At the DD-PBE0 on HSE06 geometries level, the (V(O) + Ge(Zr)) complex in m-ZrO2 (charge +1, spin 1/2, on the O site with 3 Zr at a mean 2.09 Å, about C1 symmetry, nucleus: Zr with 7 O at 2.06 to 2.28 Å, 3.72 Å from the atom with the most spin) (remark: this charge is never the stable one; the isotropic part lacks core polarization) shows an anisotropic component (A∥ − A_iso)/2 of the ⁹¹Zr hyperfine tensor of -0.71 MHz.